TiFeO$_3$ (space group R3c) was studied in PBEsol+DMFT, where its highest long-lived on-site d-electron moment in the paramagnetic (PM) phase equals 3.808 μ_B and its largest instantaneous d-electron local moment equals 3.838 μ_B.
ZrAl3-type MnPd$_3$ was studied in PBEsol+DMFT (remark: not the ground state), where its highest long-lived on-site d-electron moment in the paramagnetic (PM) phase equals 4.062 μ_B and its largest instantaneous d-electron local moment equals 4.146 μ_B.
Within PBEsol+DMFT, C$_{14}$H$_{20}$MnN$_2$O$_{10}$ (space group P-1) is found to have a highest long-lived on-site d-electron moment in the paramagnetic (PM) phase of 4.870 μ_B and a largest instantaneous d-electron local moment of 4.883 μ_B.
Within PBEsol+DMFT, FePtAgCu (space group I-4m2) is found to have a highest long-lived on-site d-electron moment in the paramagnetic (PM) phase of 2.748 μ_B and a largest instantaneous d-electron local moment of 2.881 μ_B.
Within PBEsol+DMFT, IrNi$_5$ (space group P-62m) is found to have a highest long-lived on-site d-electron moment in the paramagnetic (PM) phase of 0.284 μ_B, a largest instantaneous d-electron local moment of 1.061 μ_B and a quasi-particle mass in units of the bare band mass of 1.750.
Within PBEsol+DMFT, Ni$_3$Sb (space group P6$_3$/mmc) (at 15 GPa) is found to have a highest long-lived on-site d-electron moment in the paramagnetic (PM) phase of 0.065 μ_B, a largest instantaneous d-electron local moment of 0.960 μ_B and a quasi-particle mass in units of the bare band mass of 1.400.
CsCl-type CoSi was studied in PBEsol+DMFT, where its highest long-lived on-site d-electron moment in the paramagnetic (PM) phase equals 0.264 μ_B, its largest instantaneous d-electron local moment equals 1.314 μ_B and its quasi-particle mass in units of the bare band mass equals 1.443.
FeB (space group Cmcm) was studied in PBEsol+DMFT, where its highest long-lived on-site d-electron moment in the paramagnetic (PM) phase equals 0.797 μ_B, its largest instantaneous d-electron local moment equals 1.841 μ_B and its quasi-particle mass in units of the bare band mass equals 2.288.
Within PBEsol+DMFT, Fe$_5$CoNi (space group R3m) is found to have a highest long-lived on-site d-electron moment in the paramagnetic (PM) phase of 0.962 μ_B, a largest instantaneous d-electron local moment of 2.038 μ_B and a quasi-particle mass in units of the bare band mass of 2.006.
Within PBEsol+DMFT, RhLi$_7$ (space group Fm-3m) (+2.25% shear strain between [001] and [110]) is found to have a highest long-lived on-site d-electron moment in the paramagnetic (PM) phase of 0.036 μ_B, a largest instantaneous d-electron local moment of 0.988 μ_B and a quasi-particle mass in units of the bare band mass of 1.043.
Within PBEsol+DMFT, CrPt$_6$Sb (space group P4/mmm) is found to have a highest long-lived on-site d-electron moment in the paramagnetic (PM) phase of 3.841 μ_B and a largest instantaneous d-electron local moment of 4.008 μ_B.
Within PBEsol+DMFT, KLiVF$_6$ (space group P312) is found to have a highest long-lived on-site d-electron moment in the paramagnetic (PM) phase of 0.978 μ_B and a largest instantaneous d-electron local moment of 1.384 μ_B.
Co$_5$PdAl$_6$ (space group Cmmm) (+1.5% uniaxial strain along [010]) was studied in PBEsol+DMFT, where its highest long-lived on-site d-electron moment in the paramagnetic (PM) phase equals 0.291 μ_B, its largest instantaneous d-electron local moment equals 1.343 μ_B and its quasi-particle mass in units of the bare band mass equals 1.528.
Within PBEsol+DMFT, Cs$_2$LiCoC$_6$N$_6$ (space group Fm-3m) is found to have a highest long-lived on-site d-electron moment in the paramagnetic (PM) phase of 0.000 μ_B and a largest instantaneous d-electron local moment of 1.255 μ_B.
Within PBEsol+DMFT, TaNbVN3 (space group P3m1) is found to have a highest long-lived on-site d-electron moment in the paramagnetic (PM) phase of 0.028 μ_B, a largest instantaneous d-electron local moment of 1.684 μ_B and a quasi-particle mass in units of the bare band mass of 1.134.
Within PBEsol+DMFT, MnFe$_3$Sn$_4$ (space group R3) is found to have a highest long-lived on-site d-electron moment in the paramagnetic (PM) phase of 2.656 μ_B and a largest instantaneous d-electron local moment of 3.018 μ_B.
GdCoGe$_3$ (space group I4mm) was studied in PBEsol+DMFT, where its highest long-lived on-site d-electron moment in the paramagnetic (PM) phase equals 0.075 μ_B, its largest instantaneous d-electron local moment equals 1.343 μ_B and its quasi-particle mass in units of the bare band mass equals 1.106.
Within PBEsol+DMFT, Li$_2$NbO$_3$ (space group Immm) is found to have a highest long-lived on-site d-electron moment in the paramagnetic (PM) phase of 0.121 μ_B, a largest instantaneous d-electron local moment of 1.450 μ_B and a quasi-particle mass in units of the bare band mass of 1.143.
CoAuCuBi$_3$ (space group P-3m1) was studied in PBEsol+DMFT, where its highest long-lived on-site d-electron moment in the paramagnetic (PM) phase equals 0.345 μ_B, its largest instantaneous d-electron local moment equals 1.421 μ_B and its quasi-particle mass in units of the bare band mass equals 1.362.
Within PBEsol+DMFT, RhGe$_2$ (space group Fm-3m) is found to have a highest long-lived on-site d-electron moment in the paramagnetic (PM) phase of 0.000 μ_B, a largest instantaneous d-electron local moment of 1.152 μ_B and a quasi-particle mass in units of the bare band mass of 1.023.
Within PBEsol+DMFT, Co$_4$ZnAl$_3$ (space group P4/mmm) is found to have a highest long-lived on-site d-electron moment in the paramagnetic (PM) phase of 0.118 μ_B, a largest instantaneous d-electron local moment of 1.332 μ_B and a quasi-particle mass in units of the bare band mass of 1.410.
CoAu$_3$C$_6$N$_6$ (space group P-31m) was studied in PBEsol+DMFT, where its highest long-lived on-site d-electron moment in the paramagnetic (PM) phase equals 0.048 μ_B and its largest instantaneous d-electron local moment equals 1.261 μ_B.
Ta2MoCrN4 (space group P-6m2) was studied in PBEsol+DMFT, where its highest long-lived on-site d-electron moment in the paramagnetic (PM) phase equals 0.717 μ_B, its largest instantaneous d-electron local moment equals 2.040 μ_B and its quasi-particle mass in units of the bare band mass equals 1.427.
NbRu$_2$Al$_6$ (space group Fmmm) was studied in PBEsol+DMFT, where its highest long-lived on-site d-electron moment in the paramagnetic (PM) phase equals 0.682 μ_B, its largest instantaneous d-electron local moment equals 1.854 μ_B and its quasi-particle mass in units of the bare band mass equals 1.360.